DFT results

When Pb4CdSnTe6 (space group P-3m1) is calculated with PBE, the atomic volume is 34 Å³ per atom.

When Mo2Se8TaW (space group Pmm2, no. 25) (+1.5% (010) biaxial strain) is calculated with GFN1-xTB (tight binding), the N(E) within ~0.4 eV of E_F is 0.299 states/eV per atom, the elastic strain energy is 4.610 meV atom⁻¹ and the mean in-plane normal stress in the tension-positive convention is 2.481 GPa.

We ran MACE-MPA-0 (machine-learned potential) on GeGa2Te4 (space group I-4m2) and found that its lowest optical phonon frequency at Γ (imaginary shown as negative) is -61.35 cm^-1.

When As4In5P (space group Cm, no. 8) is calculated with GFN1-xTB (tight binding), the polycrystalline shear modulus in the Voigt-Reuss-Hill approximation is 15.30 GPa, the Young's modulus (Voigt–Reuss–Hill average) is 42.02 GPa, the Poisson's ratio (Voigt–Reuss–Hill average) is 0.373, the Vickers hardness (empirical model) is 2.310 GPa, the longitudinal acoustic velocity (polycrystalline average) is 3.739 km s⁻¹ and the transverse elastic wave velocity in the polycrystal is 1.681 km s⁻¹.